compound	case	functional	remark	net growth per cycle (GPC) of Ru at 100 °C [atoms/nm²]	net growth per cycle (GPC) of Ru at 200 °C [atoms/nm²]	net growth per cycle (GPC) of Ru at 300 °C [atoms/nm²]	net growth per cycle (GPC) of Ru at 400 °C [atoms/nm²]
thermal-mode ALD Ru on Ru(0001) (precursor: Ru(PF$_3$)$_5$, co-reactant: (CH$_3$)$_3$CNH$_2$)	doses: 10 Pa for 2 s then 100 Pa for 10 s, with 5 s purges	a mean-field microkinetic model on optB88-vdW//rev-vdW-DF2 (worse than guessing on published processes)	this model missed its lab check; no growth of Ru, with solid C favoured; that may be false, as this functional puts deposition too far uphill	0.00	0.00	0.00	0.00